crystal  case  theory  remark  log10 of the net rate per site in s⁻¹ at 150 °C, ignoring competing reactions  log10 of the net rate per site in s⁻¹ at 250 °C, ignoring competing reactions  log10 of the net rate per site in s⁻¹ at 350 °C, ignoring competing reactions  log10 of the net rate per site in s⁻¹ at 450 °C, ignoring competing reactions
Mo(110) (clean surface)  reaction C3H8N* + H2 → NMe3 + H* at a full inhibitor layer of trimethylamine (bound by NMe3 → C3H8N* + ½ H2; 3.3 per nm²), surface cell area 1.54 nm², p = 10 Pa  transition-state theory on rev-vdW-DF2//r2SCAN+rVV10  r2SCAN+rVV10 missed its lab check on layers' densities and losses; the loss may only thin the layer; the saddle may be that of another motion  -5.6  -1.9  0.5  2.0
hydroxylated hexagonal La2O3(0001), with 10.0 OH per nm²  reaction O-H* + Ru(tmm)(CO)3 → O-Ru(CO)3(tmm·H)* (Ru(tmm)(CO)3 = tricarbonyl(trimethylenemethane)ruthenium), 1.20 nm² cell, gas at 10 Pa  transition-state theory on ωB97M-V//r2SCAN+rVV10  r2SCAN+rVV10 missed its lab check on sticking probabilities; includes a rearrangement of the surface; the product can fall back, so it assumes a further step that takes 1 s; the saddle may be that of another motion; the slab has a lower form; the surface has many forms, and lower ones may exist; with estimated vibrations  -14.1  -14.3  -14.5  -14.5